Calculated properties

1. gaseous ScO(OH), name: hydroxooxoscandium: binary-encounter-Bethe (BEB) theory on G0W0 levels//ωB97X-D3(BJ) (remark: not checked against measurements) total electron-impact ionization cross section at 10 eV 0.0565 Å², total electron-impact ionization cross section at 12 eV 0.747 Å², total electron-impact ionization cross section at 15 eV 1.98 Å², total electron-impact ionization cross section at 20 eV 3.73 Å², total electron-impact ionization cross section at 30 eV 5.91 Å², total electron-impact ionization cross section at 50 eV 7.86 Å²
2. gaseous Hf(NH2)4, name: tetraamidohafnium: binary-encounter-Bethe (BEB) theory on G0W0 levels//ωB97X-D3(BJ) (remark: not checked against measurements) total electron-impact ionization cross section at 10 eV 0.348 Å², total electron-impact ionization cross section at 12 eV 1.48 Å², total electron-impact ionization cross section at 15 eV 3.58 Å², total electron-impact ionization cross section at 20 eV 7.28 Å², total electron-impact ionization cross section at 30 eV 12.1 Å², total electron-impact ionization cross section at 50 eV 16.0 Å²
3. gaseous CH3, name: methyl radical: binary-encounter-Bethe (BEB) theory on G0W0 levels//ωB97X-D3(BJ) (remark: not checked against measurements) total electron-impact ionization cross section at 10 eV 0.0185 Å², total electron-impact ionization cross section at 12 eV 0.168 Å², total electron-impact ionization cross section at 15 eV 0.372 Å², total electron-impact ionization cross section at 20 eV 1.11 Å², total electron-impact ionization cross section at 30 eV 2.21 Å², total electron-impact ionization cross section at 50 eV 3.09 Å²
4. gaseous CoCl(CO)2, name: dicarbonylchlorocobalt: binary-encounter-Bethe (BEB) theory on Hartree-Fock orbitals with an ωB97M-V threshold (remark: not checked against measurements) total electron-impact ionization cross section at 10 eV 0.0774 Å², total electron-impact ionization cross section at 12 eV 0.383 Å², total electron-impact ionization cross section at 15 eV 1.42 Å²
5. gaseous SiH2=NH, name: silanimine: binary-encounter-Bethe (BEB) theory on Hartree-Fock orbitals with an ωB97M-V threshold (remark: not checked against measurements) total electron-impact ionization cross section at 10 eV 0.0141 Å², total electron-impact ionization cross section at 12 eV 0.486 Å², total electron-impact ionization cross section at 15 eV 1.27 Å²
6. gaseous RuCl2(CO)2, name: dicarbonyldichlororuthenium: binary-encounter-Bethe (BEB) theory on G0W0 levels//ωB97X-D3(BJ) (remark: not checked against measurements) total electron-impact ionization cross section at 10 eV 0.0573 Å², total electron-impact ionization cross section at 12 eV 0.666 Å², total electron-impact ionization cross section at 15 eV 2.79 Å², total electron-impact ionization cross section at 20 eV 6.43 Å², total electron-impact ionization cross section at 30 eV 12.0 Å², total electron-impact ionization cross section at 50 eV 16.7 Å²
7. gaseous WOBr3, name: tribromooxotungsten: binary-encounter-Bethe (BEB) theory on G0W0 levels//ωB97X-D3(BJ) (remark: not checked against measurements) total electron-impact ionization cross section at 10 eV 0.179 Å², total electron-impact ionization cross section at 12 eV 0.728 Å², total electron-impact ionization cross section at 15 eV 3.48 Å², total electron-impact ionization cross section at 20 eV 8.19 Å², total electron-impact ionization cross section at 30 eV 13.9 Å², total electron-impact ionization cross section at 50 eV 17.9 Å²
8. gaseous Sn(O2CH)2, name: bis(formato)tin: binary-encounter-Bethe (BEB) theory on G0W0 levels//ωB97X-D3(BJ) (remark: not checked against measurements) total electron-impact ionization cross section at 10 eV 0.0195 Å², total electron-impact ionization cross section at 12 eV 0.341 Å², total electron-impact ionization cross section at 15 eV 1.57 Å², total electron-impact ionization cross section at 20 eV 4.18 Å², total electron-impact ionization cross section at 30 eV 8.42 Å², total electron-impact ionization cross section at 50 eV 12.4 Å²